Computed values

- Al₂Ti₃Si₂O₁₃ (P312): r2SCAN, for one domain at 0 K absolute value of the piezoelectric charge constant d33 along the c axis 0.0 pC/N
- MgAl₃GeN₅ (C222₁): r2SCAN, for one domain at 0 K absolute value of the piezoelectric charge constant d33 along the c axis 0.0 pC/N
- AcAlN₂ (P2₁2₁2₁): r2SCAN, for one domain at 0 K absolute value of the piezoelectric charge constant d33 along the c axis 0.0 pC/N
- LaBiFe2O6 (R3): r2SCAN+U, for one domain at 0 K absolute value of the piezoelectric charge constant d33 along the c axis 17.7 pC/N
- SiO₂ (Fdd2): r2SCAN, for one domain at 0 K absolute value of the piezoelectric charge constant d33 along the c axis 0.0 pC/N
- CaMg₂WN₄ (Pmn2₁): r2SCAN, for one domain at 0 K absolute value of the piezoelectric charge constant d33 along the c axis 15.0 pC/N
- CaSiAs₂ (Pna2₁): r2SCAN, for one domain at 0 K absolute value of the piezoelectric charge constant d33 along the c axis 6.0 pC/N
- GdFeO3 (R3c): r2SCAN+U, for one domain at 0 K absolute value of the piezoelectric charge constant d33 along the c axis 30.2 pC/N
- BaTeO₃ (R3c): r2SCAN, for one domain at 0 K absolute value of the piezoelectric charge constant d33 along the c axis 2.7 pC/N
- NaNbO₃ (Pmc2₁): r2SCAN, for one domain at 0 K absolute value of the piezoelectric charge constant d33 along the c axis 20.2 pC/N
- Sc₄Ti₃O₁₂ (R3m): r2SCAN, for one domain at 0 K absolute value of the piezoelectric charge constant d33 along the c axis 5.9 pC/N
- ZnSiO₃ (R3c): r2SCAN, for one domain at 0 K absolute value of the piezoelectric charge constant d33 along the c axis 12.8 pC/N
- wurtzite LaN (P6₃mc): r2SCAN, for one domain at 0 K absolute value of the piezoelectric charge constant d33 along the c axis 82.7 pC/N